PET-OMat-S (machine-learned potential) gives W3Ti2Si2C7 [R3m] a shear modulus (Hill average) of 50.78 GPa, a Young's modulus (Hill average) of 140.1 GPa, an elastic constant C11 of 275.6 GPa, an elastic constant C12 of 131.4 GPa, an elastic constant C13 of 148.1 GPa and an elastic constant C33 of 366.3 GPa.
PET-OMat-S (machine-learned potential) predicts that MoFeGaC [P-3m1] has a shear modulus (Hill average) of 77.29 GPa, a Young's modulus (Hill average) of 200.9 GPa, an elastic constant C11 of 255.7 GPa, an elastic constant C12 of 94.58 GPa, an elastic constant C13 of 141.3 GPa and an elastic constant C33 of 246.3 GPa.
r2SCAN gives Ir7Sn [Fm-3m] a shear modulus (Hill average) of 188.7 GPa, a Young's modulus (Hill average) of 475.7 GPa, an elastic constant C11 of 523.5 GPa, an elastic constant C12 of 234.2 GPa, an elastic constant C44 of 225.5 GPa and a Poisson's ratio (Hill average) of 0.260.
PET-OMAD-S (machine-learned potential) predicts that lead zinc tungstate [Fm-3m] has a shear modulus (Hill average) of 46.70 GPa, a Young's modulus (Hill average) of 126.8 GPa, an elastic constant C11 of 202.9 GPa, an elastic constant C12 of 120.9 GPa, an elastic constant C44 of 50.94 GPa and a Poisson's ratio (Hill average) of 0.357.
SevenNet-l3i5+D3(BJ) (machine-learned potential) gives Li2ZnGeS4 [Aem2] a shear modulus (Hill average) of 18.29 GPa, a Young's modulus (Hill average) of 48.79 GPa, a highest zone-centre vibration of the computed cell of 439.9 cm⁻¹, an energy relative to the I-4 order of 9.542 meV/atom, a Poisson's ratio (Hill average) of 0.334 and a longitudinal speed of sound in a polycrystal of 4.950 km/s.
PBEsol gives TiSiSe [P4/nmm] a shear modulus (Hill average) of 87.98 GPa, a Young's modulus (Hill average) of 212.8 GPa, an elastic constant C11 of 249.3 GPa, an elastic constant C12 of 83.72 GPa, an elastic constant C13 of 76.62 GPa and an elastic constant C33 of 155.5 GPa.
MACE-MPA-0 (machine-learned potential) predicts that MgPbSnSe3 [P3m1] has a shear modulus (Hill average) of 22.20 GPa, a Young's modulus (Hill average) of 57.99 GPa, an elastic constant C11 of 73.18 GPa, an elastic constant C12 of 32.84 GPa, an elastic constant C13 of 39.52 GPa and an elastic constant C33 of 79.86 GPa.
MACE-MPA-0 (machine-learned potential) predicts that ZrMnGe [I4/mmm] has a shear modulus (Hill average) of 66.66 GPa, a Young's modulus (Hill average) of 166.5 GPa, an elastic constant C11 of 163.4 GPa, an elastic constant C12 of 78.95 GPa, an elastic constant C13 of 74.00 GPa and an elastic constant C33 of 219.5 GPa.
SevenNet-l3i5 (machine-learned potential) gives V3Nb2 [R-3m] a shear modulus (Hill average) of 18.75 GPa, a Young's modulus (Hill average) of 54.25 GPa, an elastic constant C11 of 199.1 GPa, an elastic constant C12 of 156.3 GPa, an elastic constant C13 of 150.5 GPa and an elastic constant C33 of 223.2 GPa.
MACE-MPA-0 (machine-learned potential) predicts that Ru7GeSi6 [P4/mmm] has a shear modulus (Hill average) of 110.9 GPa, a Young's modulus (Hill average) of 296.3 GPa, an elastic constant C11 of 532.0 GPa, an elastic constant C12 of 182.8 GPa, an elastic constant C13 of 195.2 GPa and an elastic constant C33 of 502.9 GPa.
MACE-MPA-0 (machine-learned potential) predicts that Sr2AuZn3 [Imm2] has a shear modulus (Hill average) of 17.07 GPa, a Young's modulus (Hill average) of 44.10 GPa, a Poisson's ratio (Hill average) of 0.292, a longitudinal speed of sound in a polycrystal of 3.078 km/s, a transverse speed of sound in a polycrystal of 1.669 km/s and an elastic Debye temperature of 188.0 K.
PET-OMat-S (machine-learned potential) gives SmCoSn [P4/nmm] a shear modulus (Hill average) of 33.57 GPa, a Young's modulus (Hill average) of 86.62 GPa, an elastic constant C11 of 133.2 GPa, an elastic constant C12 of 48.15 GPa, an elastic constant C13 of 35.82 GPa and an elastic constant C33 of 116.2 GPa.
PBEsol predicts that YNi2TaO6 [R3] has a shear modulus (Hill average) of 59.83 GPa, a Young's modulus (Hill average) of 160.1 GPa, an elastic constant C11 of 252.3 GPa, an elastic constant C12 of 138.7 GPa and an elastic constant C13 of 123.1 GPa.
PET-MAD-S 1.6 (machine-learned potential) predicts that tungsten carbide [P6_3/mmc] has a shear modulus (Hill average) of 273.8 GPa, a Young's modulus (Hill average) of 656.4 GPa, an energy relative to the WC type structure of 230.0 meV/atom, a Poisson's ratio (Hill average) of 0.199, a longitudinal speed of sound in a polycrystal of 6.865 km/s and a transverse speed of sound in a polycrystal of 4.210 km/s. In the lab, WC (P-6m2) shows a shear modulus of 270 GPa (ceramic, typical value), a Young's modulus of 669 GPa (ceramic, 298 K, self-bonded sintered compact), a Poisson's ratio of 0.22 (298 K), a longitudinal speed of sound of 6900 m/s and a transverse speed of sound of 3980 m/s.
MACE-MPA-0 (machine-learned potential) predicts that MgCd3S3Se [Fmm2] has a shear modulus (Hill average) of 31.80 GPa, a Young's modulus (Hill average) of 82.57 GPa, a highest zone-centre vibration of the computed cell of 263.2 cm⁻¹, an energy relative to the Pmmm order of -3.762 meV/atom, a Poisson's ratio (Hill average) of 0.298 and a longitudinal speed of sound in a polycrystal of 4.557 km/s.
PET-OMat-S (machine-learned potential) gives SrCoCuZn [R3m] (remark: doubtful: the cell is unstable against strain in DFT) a shear modulus (Hill average) of 25.09 GPa, a Young's modulus (Hill average) of 65.30 GPa, an elastic constant C11 of 133.6 GPa, an elastic constant C12 of 59.03 GPa, an elastic constant C13 of 14.94 GPa and an elastic constant C33 of 80.28 GPa.
MACE-MPA-0 (machine-learned potential) predicts that Hf7Co6 [R-3m] has a shear modulus (Hill average) of 53.54 GPa, a Young's modulus (Hill average) of 143.8 GPa, an elastic constant C11 of 258.4 GPa, an elastic constant C12 of 96.39 GPa, an elastic constant C13 of 102.7 GPa and an elastic constant C33 of 256.6 GPa.
r2SCAN gives MnFe8Pt3Pd4 [P4mm] (on the lattice of MnFe8Co3Pd4) (remark: doubtful) a shear modulus (Hill average) of 84.25 GPa, a Young's modulus (Hill average) of 227.4 GPa, an elastic constant C11 of 340.0 GPa, an elastic constant C12 of 163.2 GPa, an elastic constant C13 of 239.9 GPa and an elastic constant C33 of 316.2 GPa.
Stillinger-Weber (force field) predicts that Cd8S6TeSe [Pm] has a shear modulus (Hill average) of 36.35 GPa, a Young's modulus (Hill average) of 90.05 GPa, a Poisson's ratio (Hill average) of 0.239, a longitudinal speed of sound in a polycrystal of 4.539 km/s, a transverse speed of sound in a polycrystal of 2.659 km/s and an elastic Debye temperature of 295.5 K.
MACE-MPA-0 (machine-learned potential) gives Hg3WN4 [I-42m] a shear modulus (Hill average) of 20.98 GPa, a Young's modulus (Hill average) of 58.98 GPa, an elastic constant C11 of 120.7 GPa, an elastic constant C12 of 95.70 GPa, an elastic constant C13 of 94.19 GPa and an elastic constant C33 of 131.4 GPa.
SevenNet-0 (machine-learned potential) predicts that Cs2NbVS4 [P-6m2] has a shear modulus (Hill average) of 22.45 GPa, a Young's modulus (Hill average) of 59.36 GPa, an elastic constant C11 of 81.06 GPa, an elastic constant C12 of 41.65 GPa, an elastic constant C13 of 27.54 GPa and an elastic constant C33 of 156.8 GPa.
SevenNet-0 (machine-learned potential) predicts that Hf2CoGe [P2_1/m] (remark: doubtful: it relaxed to a cell whose proportions differ from the given one's by over 8%) has a shear modulus (Hill average) of 27.50 GPa, a Young's modulus (Hill average) of 77.19 GPa, a Poisson's ratio (Hill average) of 0.403, a longitudinal speed of sound in a polycrystal of 3.824 km/s, a transverse speed of sound in a polycrystal of 1.539 km/s and an elastic Debye temperature of 200.0 K.
PET-OMat-S (machine-learned potential) gives CsHP2MoO9 [P2_1/c] a shear modulus (Hill average) of 10.73 GPa, a Young's modulus (Hill average) of 27.28 GPa, a Poisson's ratio (Hill average) of 0.272, a longitudinal speed of sound in a polycrystal of 3.313 km/s, a transverse speed of sound in a polycrystal of 1.856 km/s and an elastic Debye temperature of 241.1 K.
MACE-MPA-0 (machine-learned potential) gives KLaIn2Cl6 [R3] a shear modulus (Hill average) of 2.44 GPa, a Young's modulus (Hill average) of 6.85 GPa, an elastic constant C11 of 19.37 GPa, an elastic constant C12 of 15.78 GPa, an elastic constant C13 of 8.40 GPa and an elastic constant C33 of 12.40 GPa.
PET-OMat-S (machine-learned potential) gives TaNb5C6 [R32] a shear modulus (Hill average) of 56.87 GPa, a Young's modulus (Hill average) of 157.0 GPa and a Poisson's ratio (Hill average) of 0.381.
PET-MAD-S 1.6 (machine-learned potential) gives Ta7VC4 [Pm] a shear modulus (Hill average) of 133.5 GPa, a Young's modulus (Hill average) of 340.0 GPa, a Poisson's ratio (Hill average) of 0.273, a longitudinal speed of sound in a polycrystal of 5.508 km/s, a transverse speed of sound in a polycrystal of 3.077 km/s and an elastic Debye temperature of 429.4 K.
rev-vdW-DF2 predicts that tin diselenide [R-3m] has a shear modulus (Hill average) of 15.25 GPa, a Young's modulus (Hill average) of 38.70 GPa, an elastic constant C11 of 95.31 GPa, an elastic constant C12 of 24.95 GPa, an elastic constant C13 of 12.86 GPa and an elastic constant C33 of 22.61 GPa.
r2SCAN predicts that Ca4HgPb2 [R-3m] has a shear modulus (Hill average) of 24.58 GPa, a Young's modulus (Hill average) of 59.60 GPa, an elastic constant C11 of 67.76 GPa, an elastic constant C12 of 18.32 GPa, an elastic constant C13 of 18.19 GPa and an elastic constant C33 of 66.07 GPa.
r2SCAN predicts that Sr2GeO2S2 [C2/m] has a shear modulus (Hill average) of 38.36 GPa, a Young's modulus (Hill average) of 97.64 GPa, a Poisson's ratio (Hill average) of 0.273, a longitudinal speed of sound in a polycrystal of 5.276 km/s and a transverse speed of sound in a polycrystal of 2.949 km/s.
SevenNet-l3i5 (machine-learned potential) predicts that SrSbO3 [C2/m] has a shear modulus (Hill average) of 42.39 GPa, a Young's modulus (Hill average) of 113.9 GPa, a Poisson's ratio (Hill average) of 0.343, a longitudinal speed of sound in a polycrystal of 5.542 km/s, a transverse speed of sound in a polycrystal of 2.708 km/s and an elastic Debye temperature of 369.0 K.
MACE-MPA-0 (machine-learned potential) predicts that Co2Ni2GeSi [P4mm] has a shear modulus (Hill average) of 44.21 GPa, a Young's modulus (Hill average) of 122.3 GPa, an elastic constant C11 of 196.8 GPa, an elastic constant C12 of 180.7 GPa, an elastic constant C13 of 133.4 GPa and an elastic constant C33 of 287.8 GPa.
PET-OMat-S (machine-learned potential) gives FeCoGa [P3m1] a shear modulus (Hill average) of 74.30 GPa, a Young's modulus (Hill average) of 193.7 GPa, an elastic constant C11 of 298.7 GPa, an elastic constant C12 of 110.4 GPa, an elastic constant C13 of 89.13 GPa and an elastic constant C33 of 305.4 GPa.